Nb2Ti2CN3 [Pm], lattice fixed to that of Nb2W2CN3 by r2SCAN -> density of states N(E) averaged over approximately EF ± 0.2 eV 0.391 states/eV per atom, spin polarization near the Fermi level 27.66 %, maximum local spin moment 0.528 μB
PdPtCl6 [R-3] by HSE06 -> density of states N(E) averaged over approximately EF ± 0.2 eV 0.652 states/eV per atom
Hf4AuN2S [P-6m2] by PBEsol -> density of states N(E) averaged over approximately EF ± 0.2 eV 0.400 states/eV per atom, Voigt–Reuss–Hill shear modulus 102.3 GPa, Hill Young's modulus EH 262.2 GPa, second-order elastic constant C11 312.5 GPa, second-order elastic constant C12 129.3 GPa, second-order elastic constant C13 142.7 GPa
ScY2P [R-3m] by PBEsol -> density of states N(E) averaged over approximately EF ± 0.2 eV 1.525 states/eV per atom, mean carrier speed at the Fermi energy 1.699 10⁵ m/s, Voigt–Reuss–Hill shear modulus 24.64 GPa, Hill Young's modulus EH 63.31 GPa, second-order elastic constant C11 98.58 GPa, second-order elastic constant C12 29.78 GPa
Ta2GaC [R3m] by r2SCAN -> density of states N(E) averaged over approximately EF ± 0.2 eV 0.325 states/eV per atom, mean carrier speed at the Fermi energy 5.882 10⁵ m/s
VW3N4 [Amm2], lattice fixed to that of TaW3N4 by HSE03+SOC -> density of states N(E) averaged over approximately EF ± 0.2 eV 0.469 states/eV per atom
Ti4Fe [I4/m], under an applied pressure of 6 GPa by r2SCAN-L -> density of states N(E) averaged over approximately EF ± 0.2 eV 1.243 states/eV per atom
CuAlSn [F-43m] by r2SCAN+rVV10 -> density of states N(E) averaged over approximately EF ± 0.2 eV 0.274 states/eV per atom, mean carrier speed at the Fermi energy 10.67 10⁵ m/s, direction-averaged ωp 6.791 eV, orientation-averaged ρλ product 12.13 10⁻¹⁶ Ω m²
BaAuInGe2 [I4mm] by PBEsol -> density of states N(E) averaged over approximately EF ± 0.2 eV 0.365 states/eV per atom, Voigt–Reuss–Hill shear modulus 28.29 GPa, Hill Young's modulus EH 74.24 GPa, second-order elastic constant C11 98.77 GPa, second-order elastic constant C12 51.14 GPa, second-order elastic constant C13 49.66 GPa
ZnLa3O [Pm-3m] by PBEsol (remark: doubtful) -> density of states N(E) averaged over approximately EF ± 0.2 eV 0.638 states/eV per atom
LaAg4Zn2 [I4/mmm], on the lattice of LaAg4Al2 by r2SCAN+D3(BJ)-ATM+SOC -> density of states N(E) averaged over approximately EF ± 0.2 eV 0.459 states/eV per atom
V3Al [Pm-3n], +1.5% strain along the [110] axis, no transverse cell relaxation by r2SCAN -> density of states N(E) averaged over approximately EF ± 0.2 eV 1.201 states/eV per atom, spin polarization near the Fermi level -22.37 %, maximum local spin moment 0.463 μB
SrPt5 [P6/mmm], +2.4% biaxial strain in the (10-10) plane by HSEsol -> density of states N(E) averaged over approximately EF ± 0.2 eV 0.459 states/eV per atom, strain energy 20.83 meV per atom, mean in-plane stress σ∥ (positive = tensile) 7.503 GPa
Ir3Ga2Al [P4/mmm] by PBEsol -> density of states N(E) averaged over approximately EF ± 0.2 eV 0.372 states/eV per atom, Voigt–Reuss–Hill shear modulus 72.89 GPa, Hill Young's modulus EH 199.0 GPa, second-order elastic constant C11 327.5 GPa, second-order elastic constant C12 190.1 GPa, second-order elastic constant C13 216.4 GPa
Zr2MoSi6 [C222] by PBEsol+SOC -> density of states N(E) averaged over approximately EF ± 0.2 eV 0.260 states/eV per atom
MgVSn [P4/nmm], under an applied pressure of 4 GPa by LDA -> density of states N(E) averaged over approximately EF ± 0.2 eV 0.565 states/eV per atom
Ir2PtCuAl2 [C2] by HSE06 -> density of states N(E) averaged over approximately EF ± 0.2 eV 0.378 states/eV per atom
ZrPt2 [I4/mmm] by HSE06 -> density of states N(E) averaged over approximately EF ± 0.2 eV 0.398 states/eV per atom, mean carrier speed at the Fermi energy 4.607 10⁵ m/s
Cu3Ni3Sn2 [Fmmm], (100) plane strained biaxially by +3%, remaining dimensions unchanged by optB88-vdW -> density of states N(E) averaged over approximately EF ± 0.2 eV 0.586 states/eV per atom
ZrTaNbRu3 [P4mm] by HSE12 -> density of states N(E) averaged over approximately EF ± 0.2 eV 0.677 states/eV per atom
Co2PtNiAl2 [P4mm] by r2SCAN+SOC -> density of states N(E) averaged over approximately EF ± 0.2 eV 0.549 states/eV per atom, maximum local spin moment 1.647 μB, maximum absolute local orbital moment 0.037 μB
PdNi2Ga [P4/mmm] by r2SCAN+rVV10 -> density of states N(E) averaged over approximately EF ± 0.2 eV 0.600 states/eV per atom, mean carrier speed at the Fermi energy 3.169 10⁵ m/s, spin polarization near the Fermi level -64.42 %, maximum local spin moment 0.475 μB
NbRu3 [I4/mmm], lattice fixed to that of NbAl3 by WC -> density of states N(E) averaged over approximately EF ± 0.2 eV 1.287 states/eV per atom, mean carrier speed at the Fermi energy 3.733 10⁵ m/s
Zr2As2O [C2/m] by AM05 -> density of states N(E) averaged over approximately EF ± 0.2 eV 0.195 states/eV per atom